Calculated properties

Within r2SCAN+rVV10, initially clean amorphous HfO<sub>2</sub> with 10.0 O atoms per nm² each replaced by 2 F (surface unit cell of 1.20 nm²) (remark: a rebuilt layer, which a real surface needn't reach; one patch of a glass that a learned potential made; the slab may be too thin) is found to have an E<sub>vac</sub>(modified) − E<sub>vac</sub>(unmodified), each relative to the potential deep in the slab of 1.83 eV. Within HSE06//r2SCAN+rVV10, the initially clean β-Si<sub>3</sub>N<sub>4</sub>(10-10) surface after adsorption of 6.8 HCl molecules per nm² (surface unit cell of 1.32 nm²) (remark: a rebuilt layer, which a real surface needn't reach) is found to have an E<sub>vac</sub>(modified) − E<sub>vac</sub>(unmodified), each relative to the potential deep in the slab of -0.44 eV.